Compound  Space group  System  Method  Result
cubic cesium tin(IV) iodide  Fm-3m, No. 225  -2% equibiaxial strain in (001)  GGA-PBEsol  energy difference ΔE with respect to the unstrained lattice 1.562 meV/atom; ⟨σ<sub>∥</sub>⟩ (tension positive) -0.351 GPa
orthorhombic PZT 50/50  Pmm2, No. 25  [100], [001] shear strain component = +3.38%  MACE-MPA-0 (machine-learned potential)  energy difference ΔE with respect to the unstrained lattice 1.017 meV/atom; shear stress component 0.748 GPa
8H-silicon carbide  -  +2% equibiaxial strain in (0001)  GGA-PBEsol  energy difference ΔE with respect to the unstrained lattice 14.70 meV/atom; ⟨σ<sub>∥</sub>⟩ (tension positive) 10.95 GPa
trigonal ordered In<sub>0.25</sub>Ga<sub>0.75</sub>Te  P3m1, No. 156  -0.8% equibiaxial strain in (0001)  PET-OMAD-S+D3(BJ) (machine-learned potential)  energy difference ΔE with respect to the unstrained lattice 1.058 meV/atom; ⟨σ<sub>∥</sub>⟩ (tension positive) -0.716 GPa
M'-type yttrium tantalate  -  -1.5% equibiaxial strain in (001)  MACE-MPA-0 (machine-learned potential)  energy difference ΔE with respect to the unstrained lattice 4.076 meV/atom; ⟨σ<sub>∥</sub>⟩ (tension positive) -3.548 GPa
tetragonal lithium hydroxide  P4/nmm, No. 129  under uniaxial strain of -1.5% in the [100] direction  MACE-MPA-0+D3(BJ) (machine-learned potential)  energy difference ΔE with respect to the unstrained lattice 0.289 meV/atom; uniaxial stress σ (positive in tension) -0.705 GPa
rutile GeO2  P42/mnm  +1% uniaxial strain along [001]  rigid-ion Morse (force field)  energy difference ΔE with respect to the unstrained lattice 1.330 meV/atom; uniaxial stress σ (positive in tension) 4.495 GPa
trigonal ScInGa<sub>2</sub>O<sub>6</sub>  P-3m1, No. 164  -2% equibiaxial strain in (10-10)  GGA-PBE  energy difference ΔE with respect to the unstrained lattice 7.720 meV/atom; ⟨σ<sub>∥</sub>⟩ (tension positive) -5.369 GPa